First-principles data

Within r2SCAN with HSE06 band edges, V_Y in orthorhombic YAgSnS3 [Pnma] (remark: further charges may be stable) is found to have a trap level Et − Ev (+/-) of 0.28 eV, a trap depth Ec − Et (+/-) of 1.53 eV, a trap level Et − Ev (-/3-) of 0.42 eV and a trap depth Ec − Et (-/3-) of 1.39 eV.
Within r²SCAN, a (10-11) slab of hexagonal AuNbS2 [P-6m2] (a half layer of S termination above Au) is found to have an electron work function of 5.0 eV.
Within r2SCAN with HSE06 band edges, K_Ba in hexagonal BaHfSi3O9 [P-6c2] (Δμ at the growth limit of lowest defect ΔHf) (remark: further charges may be stable) is found to have a formation energy at the VBM for charge state 0 of 1.72 eV and a formation energy at the VBM for charge state -1 of 3.04 eV.
Within PBE0, the (Si_Hf + W_Hf) complex in monoclinic ordered Hf0.5Zr0.5O2 [Pc] (ordered alloy) (remark: some electrons of Si_Hf–W_Hf(-3) may be the host's own) is found to have a metastable trap level Et − Ev (3-/4-) of 5.75 eV.
A (110) slab of orthorhombic Li4GeO4 [Cmcm] (Li termination above 2 Li) was studied in r²SCAN, where its outward shift δz of outer Li atoms with respect to mid-slab equals -0.13 Å.
Mg_Cu in trigonal SrCu2GeS4 [P3_221] (Δμ at the growth limit of lowest defect ΔHf) was studied in r2SCAN with HSE06 band edges (remark: further charges may be stable), where its defect formation energy at mid-gap equals 1.09 eV.
A self-trapped hole in Zn2SeS [P3m1] was studied in r²SCAN (remark: no self-trapped carrier was found), where its E_trap equals 0.00 eV.
Within r2SCAN with HSE06 band edges, orthorhombic KAuS5 [Ibam] is found to have a p-type Fermi-level pinning energy relative to the valence band maximum of 0.09 eV.
Within HSE06, trigonal SnSeS [P3m1] is found to have a calculated monolayer band gap of 1.73 eV.
Ge_As in orthorhombic CsAsSe2 [Pbca] was studied in r2SCAN+rVV10 with HSE06 band edges, where its trap level Et − Ev (0/-) equals 0.95 eV and its trap depth Ec − Et (0/-) equals 1.05 eV.
Within r²SCAN, a dilute Ni impurity in L10 TiAl (remark: it replaces Al; with a chemical potential of -0.74 eV for the replaced atom) is found to have an impurity solution energy relative to its pure element of -0.45 eV.
The (011) surface of Y2Cu(SO4)2(TeO3)2 [P-1] (ending in half a plane of O over half a plane of S2O2, O, half a plane of O and Y) was studied in r²SCAN, where its half the trace of the surface stress tensor (tensile positive) equals 0.5 N/m.
A (100) slab of cubic Mg10Ir19B16 [I-43m] (a half layer of B termination above Mg) was studied in r²SCAN, where its electron work function equals 4.5 eV.
Within r²SCAN, neutral V_Ag in hexagonal DyAgPb [P6_3mc] (Ag-rich growth conditions) is found to have an E_form of 0.5 eV.
Within HSE06, the (Ca_Ga + V_Ga) complex in GaN (remark: the host may rearrange around Ca_Ga–v_Ga(-1); Ca_Ga–v_Ga can rearrange into a lower defect) is found to have a metastable trap level Et − Ev (-/2-) of 2.41 eV and a metastable trap depth Ec − Et (-/2-) of 0.79 eV.
Y4C5 [Pbam] was studied in r²SCAN, where its E_f equals -0.5 eV atom⁻¹.